r2SCAN+rVV10 predicts that Pt3/Co(0001) (lowest total energy among the structures sampled, no cluster-surface reaction) (remark: this method missed its lab check; a cluster changed between flat and heaped in this method) has a binding energy per atom against isolated adatoms (positive if bound) of 0.35 eV, an energy to detach one atom as an isolated adatom of 0.70 eV, an energy per atom relative to the bulk metal of 0.38 eV and a binding energy per atom against free atoms (positive if bound) of 5.73 eV.